BaBr2·H2O (Pnma): theory against experiment

Density: calculated: r2SCAN 4.1 g/cm³ | measured: 4.18 g/cm³
Formation energy: calculated: r2SCAN -1.819 eV/atom | measured: -254.9 kcal/mol for BaBr2(H2O), or -1.842 eV/atom (formation enthalpy, 298 K); -255.3 kcal/mol for BaBr2(H2O), or -1.845 eV/atom (formation enthalpy, 298 K); -1067 kJ/mol for BaBr2(H2O), or -1.843 eV/atom (formation enthalpy, 298 K)